transition-state theory on rev-vdW-DF2//r2SCAN+rVV10 predicts that the ligand transfer F* + B(CH3)3 → CH3* + BF(CH3)2, which hands CH3 to a top Si atom (originally bonded to 3 O and 1 F) on amorphous SiO2 with 4.1 F/nm² (1.45 nm² supercell) (remark: r2SCAN+rVV10 missed its lab check on barriers; one patch of a glass that a learned potential made; the surface is metastable, as it has a lower form) has a log10 of the rate of crossing the barrier in s⁻¹ (from the gas at 1 Torr, per free site, 150 °C) of -19.4, a log10 of the rate of crossing the barrier in s⁻¹ (from the gas at 1 Torr, per free site, 250 °C) of -15.7, a log10 of the rate of crossing the barrier in s⁻¹ (from the gas at 1 Torr, per free site, 350 °C) of -13.2, a log10 of the rate constant of crossing the barrier in s⁻¹ (from the adsorbed state, 150 °C) of -11.5, a log10 of the rate constant of crossing the barrier in s⁻¹ (from the adsorbed state, 250 °C) of -7.1 and a log10 of the rate constant of crossing the barrier in s⁻¹ (from the adsorbed state, 350 °C) of -4.1.
transition-state theory on rev-vdW-DF2//r2SCAN+rVV10 predicts that the etch step H2O2(g) → H2O (near the surface, with no covalent bond to it) + O (on the site's neighbour Si and a further Si), with the surface's Si-Si parted (the first reaction of H2O2 near the C-Si back bond of (*Si)2(*SiH)CH; C in place of the reacting Si atom) on Si(100)-2×1 with the dangling bond of every dimer atom saturated by one H (cell area 1.18 nm²) (remark: r2SCAN+rVV10 missed its lab check on barriers; another bond may react more easily) has a log10 of the rate of crossing the barrier in s⁻¹ (from the gas at 1 Torr, per free site, 25 °C) of 1.5, a log10 of the rate of crossing the barrier in s⁻¹ (from the gas at 1 Torr, per free site, 250 °C) of 1.9, a log10 of the rate of crossing the barrier in s⁻¹ (from the gas at 1 Torr, per free site, 600 °C) of 2.4, a log10 of the rate constant of crossing the barrier in s⁻¹ (from the adsorbed state, 25 °C) of 5.8, a log10 of the rate constant of crossing the barrier in s⁻¹ (from the adsorbed state, 250 °C) of 8.5 and a log10 of the rate constant of crossing the barrier in s⁻¹ (from the adsorbed state, 600 °C) of 9.9.